Simulation summary

When a self-standing TiO2(210) film of 6 cationic layers derived from the bulk brookite structure (indexed with a = 9.2 Å, b = 5.4 Å, c = 5.1 Å, no adsorbates) is calculated with one-shot HSE06 on r2SCAN+rVV10 orbitals and geometries (remark: not checked against measurements), the specific surface energy (mean of both faces) is 0.79 J m⁻².
When the (001) surface of TiSi (space group Pnma) (outer planes as cut: Ti/Si/Si/Ti at depths of 0.0/0.1/1.1/1.2 Å, axes: 6.5 × 3.6 × 5.0 Å) is calculated with rev-vdW-DF2 (remark: not checked against measurements), the specific surface energy is 2.11 J m⁻².
We ran LDA on r2SCAN+rVV10 geometries on a free-standing (110) film of 12 cation layers cut from tetragonal (P42/nmc) Hf0.5Zr0.5O2 (indexed on a 3.6 × 3.6 × 5.2 Å cell, Hf and Zr in alternate planes, bare) (remark: not checked against measurements; it may have no barrier to the lower form; only metastable) and found that its specific surface energy (mean of both faces) is 2.03 J m⁻², its energy above the bulk monoclinic (P21/c) polymorph is 361.3 meV per cation and its abs. face-to-face vacuum-level offset is 0.18 eV.
When a free-standing ZrO2 slab (parent phase: monoclinic P21/c, orientation: (010), cation layers: 6) (nothing adsorbed on either face) is calculated with LDA on r2SCAN+rVV10 geometries (remark: not checked against measurements), the specific surface energy (mean of both faces) is 1.58 J m⁻², the energy above the bulk monoclinic (P21/c) polymorph is 440.5 meV per cation and the abs. face-to-face vacuum-level offset is 0.00 eV.
When a substrate-free HfO2 film with a thickness of 8 cation layers, cut parallel to the (110) plane of the polar Pca21 crystal (polar axis along c, 3 NH3 adsorbed on each surface per 36 Å² cell) is calculated with r2SCAN on r2SCAN+rVV10 geometries (remark: not checked against measurements), the specific surface energy (mean of both faces, relative to the crystal and free NH3 at 0 K) is 0.30 J m⁻², the E_form from bulk monoclinic P21/c and free molecular NH3 at 0 K is 146.6 meV per cation, the ΔE_bulk of the parent phase relative to the m-phase (P21/c) is 61.7 meV per cation and the energy of adsorption on the initially bare film, per NH3 (negative when energetically favoured) is -1.157 eV.
We ran one-shot HSE06 on r2SCAN+rVV10 orbitals and geometries on an isolated slab of 6 cation layers cleaved from bulk rutile SnO2 (P42/mnm) along the (100) plane (nothing adsorbed on either face) (remark: not checked against measurements) and found that its specific surface energy (mean of both faces) is 1.34 J m⁻² and its ΔE vs. bulk rutile (P42/mnm) is 424.8 meV per cation.
We ran r2SCAN+rVV10 on a substrate-free film of 9 cation planes cut parallel to (110) from a halite-type MgO crystal (Fm-3m) (nothing adsorbed on either face) (remark: not checked against measurements) and found that its specific surface energy (mean of both faces) is 2.71 J m⁻², its energy relative to the bulk rock salt (Fm-3m) phase is 465.1 meV per cation and its abs. face-to-face vacuum-level offset is 0.00 eV.
When the (201) surface of CuAl (space group C2/m) (outer planes as cut: Al/Al/AlCu/Cu3 at depths of 0.0/0.7/0.8/1.5 Å, axes: 12.1 × 4.1 × 6.9 Å) is calculated with r2SCAN+rVV10//rev-vdW-DF2 (remark: not checked against measurements), the specific surface energy (at mid-range chemical potentials) is 1.78 J m⁻².
We ran RPBE//rev-vdW-DF2 on the (10-11) surface of Pd2Si (space group P-62m) (outer planes as cut: Si/Pd/Pd/Pd at depths of 0.0/0.2/0.7/1.0 Å) (remark: not checked against measurements) and found that its specific surface energy (at mid-range chemical potentials) is 1.29 J m⁻².
When diplatinum silicide(100) (space group I4/mmm) (axes: 4.0 × 4.0 × 6.0 Å) is calculated with rev-vdW-DF2 (remark: not checked against measurements), the specific surface energy is 1.76 J m⁻².
When the (2 -1 1) surface of RuAl (space group Pm-3m) (unreconstructed, vicinal to Al-ended (100), second lowest-energy edge termination in PBEsol at midway chemical potentials, whose least coordinated atom is Al with 4 neighbours, with 1 more Al atom per period than the crystal and its terraces would have) is calculated with r2SCAN+rVV10 on rescaled PBEsol geometries (remark: not checked against measurements), the specific surface energy (chemical potentials midway between the pure elements' limits) is 2.77 J m⁻².
When niobium trialuminide(101) (space group I4/mmm) (outer planes as cut: Al/Al/Al/Nb at depths of 0.0/0.9/1.8/2.6 Å, axes: 3.8 × 3.8 × 8.6 Å) is calculated with rev-vdW-DF2 (remark: not checked against measurements), the specific surface energy (at mid-range chemical potentials) is 1.93 J m⁻², the specific surface energy (Al-poor limit) is 2.27 J m⁻² and the specific surface energy (Al-rich limit) is 1.60 J m⁻².
We ran rev-vdW-DF2 on the (221) surface of NiSi2 (space group Fm-3m) (outer planes as cut: Si2/Ni/Si2/Ni at depths of 0.0/0.5/0.9/1.4 Å) (remark: not checked against measurements; in this method the crystal is unstable against its neighbouring phases) and found that its specific surface energy (at mid-range chemical potentials) is 1.41 J m⁻², its specific surface energy (Si-poor limit) is 1.40 J m⁻² and its specific surface energy (Si-rich limit) is 1.41 J m⁻².
We ran GGA-PBEsol on molybdenum disilicide(530) (C11b structure, unreconstructed, vicinal to (110)) (remark: not checked against measurements) and found that its specific surface energy is 2.65 J m⁻².